1. In2Y6O in No. 225: PET-OMAD-S (machine-learned potential) bulk modulus B 64 GPa
2. WPtPbO6 in No. 149: DFT (LDA) bulk modulus B 110 GPa
3. PbSi9 in No. 44: DFT-PBEsol bulk modulus B 82 GPa
4. In2K3I5 in No. 12: PET-MAD-S 1.6 (machine-learned potential) bulk modulus B 12 GPa
5. Cu2PtNi5Co4 in No. 139: EAM (force field) bulk modulus B 169 GPa
6. ZnBeB in No. 216: AM05 bulk modulus B 143 GPa
7. TiSiO4 in No. 65: DFT-PBEsol bulk modulus B 257 GPa
8. Au2CuPt6La3 in No. 12: PET-OMat-S (machine-learned potential) bulk modulus B 122 GPa
9. Zn3NiSc2 in No. 166: PET-OMat-S (machine-learned potential) bulk modulus B 92 GPa
10. Zn7MgSSe7 in No. 156: PET-OMAD-S (machine-learned potential) bulk modulus B 62 GPa
11. MnFe2CuN in P4/mmm: DFT-PBEsol bulk modulus B 222 GPa
12. rock-salt ScP in No. 225: PET-OMAD-S (machine-learned potential) bulk modulus B 101 GPa